DFT results

Ag$_{2}$BeSiO$_{4}$ (I-4, no. 82)
functional: hybrid DFT (HSE06)
HSE06 electron DOS mass: 0.43 m_e
electron Fermi-surface complexity factor calculated with the HSE06 hybrid functional: 1
m$_{e}$* (HSE06, lightest direction): 0.41 m_e
m$_{e}$* (HSE06, heaviest direction): 0.48 m_e
assured n-type complexity factor calculated with the HSE06 hybrid functional: 1
assured conduction-band density of states effective mass at the HSE06 level: 0.43 m_e